First-principles data

We ran one-shot HSE06 on r²SCAN+rVV10 orbitals and geometries on a freestanding ZrO2 membrane with (001) faces and 8 cation layers, derived from the centrosymmetric Pbcn polymorph (clean slab, indexed to a 5.0 × 5.6 × 5.2 Å bulk cell) (remark: not checked against measurements; the Pbcn crystal isn't quite a minimum; the film left that phase as it relaxed, and what it became depends on the search) and found that its excess energy per surface area (mean of both faces, relative to the crystal) is 1.492 J/m² and its energy relative to the bulk monoclinic (P21/c) phase is 437.2 meV per cation.

When a free-standing (001) film of 6 cation layers cut from polar orthorhombic (Pca21) Hf0.5Zr0.5O2 (polar axis c, Hf and Zr in alternate planes, 1×2 cell, with 3 × (OH⁻ added on the positive face and H⁺ added on the negative face) per 53 Å² cell) is calculated with r²SCAN+rVV10 (remark: not checked against measurements; includes the effect of the field from its faces' net charge), the excess energy per surface area (mean of both faces, relative to the crystal and free H2O at 0 K) is 0.992 J/m² and the energy relative to the bulk monoclinic (P21/c) phase and free H2O at 0 K is 312.2 meV per cation.

When a free-standing (-101) film of 3 cation layers cut from monoclinic (P21/c) HfO2 (bare) is calculated with r²SCAN on r²SCAN+rVV10 geometries (remark: not checked against measurements; the film left that phase as it relaxed, and what it became depends on the search), the excess energy per surface area (mean of both faces, relative to the crystal) is 1.436 J/m², the energy relative to the bulk monoclinic (P21/c) phase is 1036.6 meV per cation and the magnitude of the difference between its faces' vacuum levels is 0.00 eV.